DFT results

At the DFT-PBEsol level, Ni substituting for Mn in MnB (I41/amd) (1 in 16) shows a density of states within about 0.4 eV of the Fermi level of 0.716 states/eV per atom, a spin polarisation near the Fermi level of 22.80 %, a net spin moment of the cell of 22.34 μB and a largest spin moment on one atom of 1.674 μB.
At the DFT-PBEsol level, a neutral missing vanadium atom in V3Ag2SbS6 (P-62m) (36 atoms per supercell) shows a density of states within about 0.4 eV of the Fermi level of 0.490 states/eV per atom.
According to DFT-PBEsol, Cd on the Zn site in BaPtZn (P63/mmc) (site fraction 1/12) has a density of states within about 0.4 eV of the Fermi level of 0.439 states/eV per atom.
According to DFT-r2SCAN, a neutral interstitial H atom in In4NAs2Sb (R3m) (32 atoms per supercell) has a density of states within about 0.4 eV of the Fermi level of 0.122 states/eV per atom.
At the optB88-vdW level, Ga on the Si site in La2Ni2GeSi (P4mm) (site fraction 1/4) shows a density of states within about 0.4 eV of the Fermi level of 0.799 states/eV per atom.
According to r²SCAN+D3(BJ)-ATM, SrMg4AgZn2 (R-3m) has a density of states within about 0.4 eV of the Fermi level of 0.385 states/eV per atom.
At the DFT (LDA) level, Ba2Bi5As (Cm) shows a density of states within about 0.4 eV of the Fermi level of 0.302 states/eV per atom.
According to r²SCAN+rVV10, C on the N site (next to 6 In) in YIn3N4 (Pm-3m) (x_C = 6.25%) has a density of states within about 0.4 eV of the Fermi level of 0.299 states/eV per atom.